r2SCANh gives tetragonal Bi3In5O12 (space group I4_1cd, #110) (NM calculation) a V/N of 14.8 Å^3/atom.
r2SCAN+rVV10 predicts that tetragonal Cs2KSiF7 (space group P4/mbm, #127) has a V/N of 17.7 Å^3/atom.
r2SCAN+rVV10 gives tetragonal LaSb2Se (space group P4/nmm, #129) a formation energy per atom of -1.18 eV per atom.
r2SCAN meta-GGA predicts that orthorhombic LaPa3N4 (space group Cmmm, #65) has a mass density of 11.70 g/cm^3, a ΔE vs. competing phases of 55 meV atom⁻¹, a cohesive energy of 6.99 eV per atom and a density of states at the Fermi level of 0.59 per eV per atom.